Computed values

amorphous MgSiO3, one H2O molecule / rev-vdW-DF2 on r2SCAN+rVV10 geometries (remark: not checked against measurements; a learned potential made the glass; for the intact gas, which may also react with the glass; in some cells a lower path may be missing, or one of the path's saddles is unconfirmed, so the barrier may be too low, or the gas reacts beyond the saddle, or the top is approximate, as no saddle converged) / barrier to permeation (highest point of the easiest path through the glass, relative to the free gas, median over 5 cells): 1.42 eV / barrier to diffusion (highest point of the easiest path through the glass, relative to the lowest site, median over 5 cells): 2.14 eV